Calculated properties

crystal	space group	method	remark	result
NaCrVF₆	#146	r²SCAN	-	highest magnetic moment on any atom 2.32 μ_B; magnetisation μ_0M 0.00 T; FM stabilisation energy against the most favourable competing order -11 meV per magnetic atom
NaMnHO	Cc	r²SCAN	-	highest magnetic moment on any atom 3.59 μ_B; magnetisation μ_0M 0.00 T; FM stabilisation energy against the most favourable competing order -211.8 meV per magnetic atom
Ca₅Ru₉Si₄	#166	r²SCAN	-	highest magnetic moment on any atom 0.91 μ_B; magnetisation μ_0M 0.10 T; modulus of the electron spin polarization P(E_F) 2 %; FM stabilisation energy against the most favourable competing order -7 meV per magnetic atom
layered perovskite Sr2RuO4	I4/mmm	PBE	-	highest magnetic moment on any atom 0.30 μ_B; magnetisation μ_0M 0.07 T; modulus of the electron spin polarization P(E_F) 17 %; FM stabilisation energy against the most favourable competing order 0.0 meV per magnetic atom
BaVF₄	#36	r2SCAN+U	-	highest magnetic moment on any atom 2.24 μ_B; magnetisation μ_0M 0.00 T; FM stabilisation energy against the most favourable competing order -8 meV per magnetic atom
NiFeO2F	P-1	r2SCAN+rVV10	-	highest magnetic moment on any atom 3.71 μ_B; magnetisation μ_0M 0.68 T; FM stabilisation energy against the most favourable competing order -169 meV per magnetic atom
FeGeO₃(OH)	#4	r2SCAN+U	-	highest magnetic moment on any atom 3.94 μ_B; magnetisation μ_0M 0.00 T; FM stabilisation energy against the most favourable competing order -65.4 meV per magnetic atom
TiV₂I₆	#164	r2SCAN+U+rVV10	the magnetic order is undecided	highest magnetic moment on any atom 2.69 μ_B; magnetisation μ_0M 0.00 T; FM stabilisation energy against the most favourable competing order -1 meV per magnetic atom
Mn₃Cu₄As₃	#63	r2SCAN+rVV10	-	highest magnetic moment on any atom 3.90 μ_B; magnetisation μ_0M 0.00 T; modulus of the electron spin polarization P(E_F) 0.0 %; FM stabilisation energy against the most favourable competing order -156 meV per magnetic atom
NiMnAl2O6	R3	r2SCAN+U	-	highest magnetic moment on any atom 2.58 μ_B; magnetisation μ_0M 0.13 T; FM stabilisation energy against the most favourable competing order -43 meV per magnetic atom
Gd₆PdAl₃	#71	r²SCAN	-	highest magnetic moment on any atom 7.58 μ_B; magnetisation μ_0M 2.11 T; modulus of the electron spin polarization P(E_F) 28 %; FM stabilisation energy against the most favourable competing order 32 meV per magnetic atom
MnWF6	R-3	r²SCAN	-	highest magnetic moment on any atom 4.22 μ_B; magnetisation μ_0M 0.31 T; FM stabilisation energy against the most favourable competing order -38 meV per magnetic atom
Ni₉O₁₀	#12	r2SCAN+U	-	highest magnetic moment on any atom 1.69 μ_B; modulus of the electron spin polarization P(E_F) 100 %; FM stabilisation energy against the most favourable competing order -53 meV per magnetic atom
NaFeCrO₅	#15	r²SCAN	-	highest magnetic moment on any atom 3.48 μ_B; magnetisation μ_0M 0.00 T; FM stabilisation energy against the most favourable competing order -284 meV per magnetic atom
MgFeTi₂O₆	#146	PBE	-	highest magnetic moment on any atom 3.27 μ_B; magnetisation μ_0M 0.44 T; modulus of the electron spin polarization P(E_F) 100 %; FM stabilisation energy against the most favourable competing order 5 meV per magnetic atom
Li3Co2Fe2O8	C2/m	r2SCAN+U	-	highest magnetic moment on any atom 1.86 μ_B; magnetisation μ_0M 0.27 T; FM stabilisation energy against the most favourable competing order 1 meV per magnetic atom